crystal  symmetry  case  method  remark  result
bare β-Ga2O3(010)  -  ordered monolayer of the sulfonic acid C4H10O3S (R-SO3H → RSO3* + H*, R = butyl, H* on a surface anion), 2.91 molecules per nm², 2 per cell  r2SCAN+rVV10 on rev-vdW-DF2 geometries  not checked against measurements; the uncoated surface has a lower, rebuilt form  reaction energy per molecule (from the uncoated surface and the gas, negative if favourable) -3.56 eV
α-quartz SiO2(0001), bare and closed by Si–O–Si bridges  -  one impact of a neutral 25 eV Ne atom, incident along the normal, aimed at a point 0.1 Å from the highest Si atom, on a line that passes 1.57 Å from O at the top and 1.51 Å from O 0.1 Å below the top, slab at 0 K, depths below the host's highest atom, negative above it  r2SCAN molecular dynamics  one trajectory, not a mean  distance from the projectile to its nearest atom (at 0.8 fs) 3.10 Å; distance from the projectile to its nearest atom (at 5 fs) 2.56 Å; distance from the projectile to its nearest atom (at 9.3 fs) 2.01 Å; distance from the projectile to its nearest atom (at 14.5 fs) 1.33 Å; distance from the projectile to its nearest atom (at 17.5 fs) 1.18 Å; distance from the projectile to its nearest atom (at 27 fs) 1.97 Å
GaAs(110) + 17.7 H/nm² (adsorbed on the bare surface)  -  reaction 1/2 H2(g) → H(surface), lateral cell area of 1.35 nm²  rev-vdW-DF2//r2SCAN+rVV10  r2SCAN+rVV10 missed its lab check on metals; a rebuilt layer, which a real surface needn't reach  mean reaction energy (from zero up to this coverage) 0.16 eV; mean reaction energy (from 13.3 per nm² up to this coverage) 0.40 eV
4H-silicon carbide  P63mc, #186  magnesium–phosphorus complex (Mg(Si)–P(C)), 4H polytype, charge -1, C3v symmetry, local vibrational mode: the 2nd highest of 5, mostly of atoms other than the defect's Mg  DFT (r2SCAN)  may lie within the host's longitudinal optical band  harmonic wavenumber 967 cm-1
gallium zinc oxide (amorphous, 1 Ga per 2 Zn)  -  O atom (neighbours Zn at 1.91 Å (which has 4 O), Ga at 1.95 Å (5 O), Zn at 2.01 Å (4 O), Zn at 2.02 Å (5 O)), sample 4, generated by quenching, no defect introduced, smeared by 1 eV, energy axis anchored to the peak position measured for ZnO  r2SCAN with half a core hole  not checked against measurements; a learned potential made the glass  peak cross-section of the O K-edge absorption (1st of 4 peaks) 1.08 Mb; peak cross-section of the O K-edge absorption (2nd of 4 peaks) 1.02 Mb; peak cross-section of the O K-edge absorption (3rd of 4 peaks) 0.93 Mb; peak cross-section of the O K-edge absorption (4th of 4 peaks) 0.67 Mb
reaction Ru(chd)(CO)2* → Ru(CO)2* + chd* on Al/Ru-terminated RuAl(110)  -  chd: 1,3-cyclohexadiene  rev-vdW-DF2  DFT didn't follow the whole path  Ru-C distance in the transition state (breaking bond) 2.20 Å; magnitude of the transition state's imaginary frequency (rigid slab) 59 cm-1; net Bader charge on the adsorbate in the transition state -1.22 e; zero-point correction to the forward barrier -0.10 eV
pristine platinum (111) substrate  -  surface Pt atom (bonded to H and 9 Pt, and to 2 B of the adsorbate; 0.2 Å above the adsorbate-free surface's top heavy atom) beside reacted B2H6 (split into B2H3 (on Pt) and 3 × H (on Pt)), 0.94 nm⁻² coverage  PBEsol ΔSCF on r2SCAN+rVV10 geometries  its lab check passed, but had no case like this; other products may be lower  core-level Pt 4f7/2 binding energy (from the Fermi level, calibrated to one measured line) 71.94 eV; core-level Pt 4f7/2 binding-energy shift (relative to the substrate's own line) 0.88 eV
protonolysis channel of the gas-phase IrCl3 + CH3CH(CH3)OH reaction leading to Ir(CH3CH(CH3)O)Cl2 + HCl  -  -  ωB97X-D3(BJ)  -  Ir-O distance (new bond in the first product) 1.80 Å; Ir-O Mayer bond order (new bond in the first product) 1.17; Hirshfeld charge on the Ir in the first product 0.28 e; H-Cl distance (new bond in the second product) 1.28 Å; H-Cl Mayer bond order (new bond in the second product) 0.99
gas-phase proton-transfer reaction SnClI3 + HI → SnI4 + HCl  -  -  PW6B95-D3(BJ)//ωB97X-D3(BJ)  -  reaction enthalpy at 298 K -24.5 kJ/mol
nickel monoaluminide (NiAl)  Pm-3m, #221  vacancy-mediated migration of scandium, substituting for Ni, as a complex with a vacant Ni site  optB86b-vdW on r2SCAN geometries  not checked against measurements; an upper bound; activation energies built on it missed their lab check  migration barrier (in all three dimensions) 2.54 eV; top of the highest hop in which the guest moves (above the lowest guest-vacancy pair) 1.03 eV
reaction Ni(acac)* + H* → Ni* + Hacac* on Al-terminated Ni2Al3(10-11)  -  Hacac: acetylacetone (enol), acac: acetylacetonate  harmonic transition-state theory on rev-vdW-DF2  this method missed its lab check on barriers; the barrier may be far too high, as the path may not begin at the reactant's lowest pose; only an estimate, as no saddle converged  log10 of the forward rate constant in s⁻¹ (200 °C, per site at unit coverages) -8.4; log10 of the forward rate constant in s⁻¹ (300 °C, per site at unit coverages) -4.6; log10 of the forward rate constant in s⁻¹ (400 °C, per site at unit coverages) -2.0; log10 of the backward rate constant in s⁻¹ (300 °C, per site at unit coverages) 3.9
C  Fd-3m  interstitial H at the Lomer edge dislocation, Burgers vector 1/2⟨110⟩, line along ⟨110⟩, glide plane (001), core structure: 5/7 ring, one defect per 10.1 Å of line  DFT (r2SCAN)  the crystal between the cell's cores is strongly sheared  distance from H to its nearest atom (in the bulk, charge 0) 1.13 Å; Löwdin charge of H (in the bulk, charge 0) 0.22 e; Hirshfeld moment of H (in the bulk, charge 0) 0.04 μB; relaxation volume (in the bulk, charge 0) 5.0 Å³
A-lanthana  -  germanium–germanium complex (Ge(La)–Ge(La)), charge +1, spin 1/2, about C1 symmetry, nucleus: Ge with 3 O at 1.80 to 1.87 Å, part of the defect and with the most spin  r2SCAN on HSE06 geometries  this charge is never the stable one; the isotropic part lacks core polarization  isotropic ⁷³Ge hyperfine coupling a -602 MHz; axial ⁷³Ge hyperfine coupling b (A∥ = a + 2b) -18.5 MHz
a-In–Ga–Zn–O with cation ratio In:Ga:Zn = 1:4:1  -  O atom (bonded to 3 Ga; 3.43 Å from the defect) at an O vacancy (charge +2; the missing O was bonded to 2 Ga and 2 Zn; nearest metals Ga at 2.0 Å, Zn at 2.4 Å, Ga at 2.8 Å, Zn at 2.9 Å and Zn at 3.3 Å)  LAK on r2SCAN geometries  such values missed their lab check; a learned potential made the glass  quadrupole coupling C_Q of ¹⁷O 5.33 MHz
monoclinic hafnia  -  yttrium–vacancy complex (Y(Hf)–V(O)), 3-coordinate O site, mean O–Hf bond length 2.08 Å, spin-only moments 1 μB (charge 0) and 0 μB (charge -1)  hybrid DFT (HSE06)  the host also self-traps holes; such energies were too low in their lab check  vertical emission energy if radiative (hole capture at charge -1) 3.59 eV; vertical photoionization energy (hole release from charge 0) 5.45 eV
indium gallium oxide (amorphous, 1 In per 2 Ga)  -  O atom (bonded to 1 In and 2 Ga; 2.95 Å from the defect) at an O vacancy holding one H (charge -1; as H on metal; the missing O was bonded to 1 In and 2 Ga; nearest metals Ga at 1.7 Å, Ga at 1.9 Å, In at 2.2 Å, In at 3.2 Å and Ga at 3.5 Å)  DFT (r2SCAN)  not checked against measurements; a learned potential made the glass; the structure isn't a minimum in HSE06; metals trap two of the electrons, and in HSE06 such forms are almost never as stable as charge +1; without the cell's charged background, about 0.2 eV higher per unit of positive charge; with the core hole its sign may differ  initial-state O 1s binding-energy shift (relative to its element's mean in the defect-free film) 0.19 eV; initial-state O 1s binding-energy shift (relative to the same atom without the defect) -0.01 eV
Al2O3 on (001) germanium  -  added N atom (bonded to 3 Ge at 1.90 to 1.92 Å; 1.2 Å into the Ge from the interface) at a Ge dangling bond (backed by three Ge) with N in place of the Ge (charge -2; 1.2 Å into the Ge from the interface) in a stack  PBEsol ΔSCF on HSE06 geometries  atoms' shifts narrowly missed their lab check; one small model of the interface  core-level N 1s binding energy (from the valence band maximum of Ge, calibrated to one measured line) 396.82 eV
reaction Ru(MeCp)2* → Ru(cyclo[C(CH2)CHCHCHCH])(MeCp)* + H* on Ru(0001) precovered with 1.3 (MeCp) per nm²  -  simulation cell of 1.59 nm² in the surface plane  r2SCAN+rVV10//rev-vdW-DF2  the same calculation in rev-vdW-DF2 missed its lab check on clean surfaces' barriers  activation barrier from the adsorbed reactant 0.62 eV; energy of the transition state less that on the clean surface, both relative to the gas 0.55 eV
short-circuited TiN(111)/Al0.67Sc0.33N(0001)/TiN(111) capacitor with a wurtzite film and Ti-terminated electrodes  -  8 cation planes thick, ordered alloy with zigzag chains of the rarer cation, rock-salt TiN strained to fit the film, single domain, with 1/3 F added for each outermost cation at its top interface, polarized away from the top interface, planes counted from the interface that the polarization points away from  r2SCAN+rVV10  not checked against measurements; the electrode is strained by up to 5.6%; an interface reacted  out-of-plane polar cation-anion offset in cation plane 7 0.53 Å; out-of-plane polar cation-anion offset in cation plane 8 0.57 Å
single Ca atom on suspended single-layer 1H-WSe2 with one V_Se in the top face  -  landing site when arriving from above  r2SCAN+rVV10  -  Bader charge of Ca 1.41 e; Hirshfeld moment of Ca 0.22 μB; net spin moment 2 μB; shortest Ca-W distance 3.10 Å
monoclinic zirconium dioxide  P21/c, #14  scandium–vacancy complex (Sc(Zr)–V(O)), charge 0, spin 1/2, on the O site with 3 Zr at a mean 2.09 Å, about C1 symmetry, nucleus: Zr with 6 O at 2.04 to 2.26 Å, with the most spin  r2SCAN on HSE06 geometries  hardly checked against measurements for such a metal; the orbital term is left out, and may be large; the isotropic part lacks core polarization; in a test radical the isotropic part was over 25% off the all-electron value  axial ⁹¹Zr hyperfine coupling b (A∥ = a + 2b) -14.2 MHz
the second transition state in the aqueous cleavage of the Zn-O bond of Zn(OH)(H2O)2-OZn(OH)(H2O)2 (a cluster model of an oxide of In, Ga, Zn or Sn, such as IGZO or ITO) by HCl  -  3 further explicit waters, etchant at 1 mol/L, its parts already together, a path on which the metal first binds the new group; at this point: Zn-O breaks  ωB97M-V/SMD//B3LYP-D4  -  Zn-O Wiberg bond order (bond to the leaving group) 0.05; intrinsic atomic orbital charge on the central Zn 1.52 e; intrinsic atomic orbital charge on the leaving O -1.05 e
aqueous Al–P oxidation reaction between H2O2 and the AlCl2(H2O)–PH2 molecular cluster model of AlP  -  extra explicit H2O: 3, etchant: 1 mol/L, reaction type: multistep oxidation  ωB97M-V/SMD//B3LYP-D4  this method missed its lab check; probably too high, as this functional overestimates saddles with a long O-O bond; includes the metal's uptake of water; the metal may hold too few waters  electronic energy of the fourth transition state relative to the separated reactants (P-O forms, Al-P breaks, O-O breaks and 2 H transfers) -44.8 kJ/mol
shorted MFM stack of RuAl(110)/o-Hf0.5Zr0.5O2(001) (Pca21)/RuAl(110)  -  8 cation planes thick, ordered alloy, CsCl-type RuAl strained to fit the film, abrupt single-domain model, polarization counted from cubic fluorite, with 1/2 O removed and 1/2 F added for each outermost cation at its top interface, polarized toward the top interface  r2SCAN+rVV10  not checked against measurements  out-of-plane electric field in the film (negative if it opposes the polarization) 3.2 MV/cm
SiH2Cl adsorbed on the Si-terminated Mo3Si(110) surface pre-covered by 17.7 F nm⁻²  -  simulation cell of 1.35 nm² in the surface plane  RPBE//rev-vdW-DF2  the same calculation in rev-vdW-DF2 missed its lab check on clean surfaces; the surface itself rearranges  formation energy (against SiH4(g), HCl(g) and H2(g)) 1.44 eV; change in adsorption energy from the clean surface (positive if weaker) 2.80 eV
wurtzite gallium(III) nitride  -  arsenic–iron complex (As(N)–Fe(Ga)), charge 0, spin 5/2, about C3v symmetry, nucleus: Ga with 3 N at 1.93 to 1.94 Å and 1 As at 2.27 Å, 3.8 Å from the atom with the most spin, mean of 3 alike  PBEsol on HSE06 geometries  -  quadrupole coupling eQVzz/h of ⁶⁹Ga 6.49 MHz; net spin on the atom (in its Voronoi cell) 0.033 electrons
O vacancy near the HfO2/In-terminated InP(001) interface  -  3.3 Å into the amorphous HfO2 from interface 1, the upper cation-terminated (001) face of InP against HfO2, at a site bonded to 4 Hf  TASK  one site in one model; one charge is only metastable; not converged with the cell's size; a lower structure may be missing; the same calculation in HSE06 missed its lab check  transition level above valence band of InP (+2/+1) 5.17 eV; transition level above valence band of InP (+2/0) 3.62 eV
a-In–Ga–Zn–O with cation ratio In:Ga:Zn = 3:1:2  -  O atom (bonded to 3 In and 1 Zn; 3.70 Å from the defect) at interstitial H (charge -1; as a hydroxyl; nearest metals Ga at 2.6 Å, In at 2.7 Å, In at 2.7 Å, Zn at 2.8 Å and Zn at 2.8 Å)  HSE06 on r2SCAN geometries  such values missed their lab check; a learned potential made the glass; metals trap two of the electrons, and in HSE06 such forms are almost never as stable as charge +1; includes a lasting rearrangement of the glass  quadrupole coupling C_Q of ¹⁷O 2.97 MHz
Sb-substituted TiO2 (rutile phase, 4 Sb replacing Ti, 1 Ti vacancy, 12 f.u. cell)  -  lowest arrangement found, stress-free, space group Pmm2, the ideal rutile cell's axes a ≤ b  DFT (LDA)  the same calculation in PBEsol on the r2SCAN+rVV10 structure missed its lab check; the rutile cell can't hold a distortion that may lower it  optical permittivity along a 5.67; optical permittivity along b 5.67; optical permittivity along c 6.42
a-In–Ga–Zn–O with cation ratio In:Ga:Zn = 1:3:2  -  Zn atom (neighbours O at 1.93, 1.97, 2.04 and 2.16 Å; nearest metal Zn at 2.68 Å; 3.68 Å from the defect) at interstitial H (charge +1; as a hydroxyl; nearest metals Ga at 2.4 Å, In at 2.6 Å, Ga at 2.7 Å, Zn at 2.9 Å and Ga at 3.2 Å)  LAK ΔSCF on r2SCAN geometries  not checked against measurements; a learned potential made the glass; without the cell's charged background, about 0.2 eV higher per unit of positive charge  core-level Zn 2p binding-energy shift (relative to its element's mean in the defect-free film) 0.24 eV
zinc-blende ZnS  F-43m, #216  zinc-site bismuth (Bi(Zn)), at the chemical-potential limit giving the lowest formation energy, Δμ(Bi) = 0 eV, Δμ(Zn) = -1.26 eV (elemental references)  r2SCAN with HSE06 band edges  not checked against measurements  formation energy with Fermi level at valence band top (charge +1) -0.03 eV; formation energy with Fermi level at valence band top (charge 0) 2.43 eV; formation energy with Fermi level at valence band top (charge -1) 5.56 eV; formation energy with Fermi level at valence band top (charge -2) 9.35 eV; formation energy with Fermi level at valence band top (charge -3) 13.14 eV; formation energy with Fermi level in mid gap 1.66 eV
F-doped silicon oxide (SiOF) with 7 at.% F (amorphous Si36F8O68 model)  -  reaction Si-O + H2S → Si-SH + H-O of one molecule with one Si-O bond, attack on Si bonded to 1 F and 3 O, at one 1.62 Å bond chosen for a low-energy TS, the leaving O linking 2 Si at 122°  r2SCAN+rVV10  not checked against measurements; the glass is a bond-switching model  energy of the molecule beside the bond before it reacts (relative to the free gas and the empty glass) -0.04 eV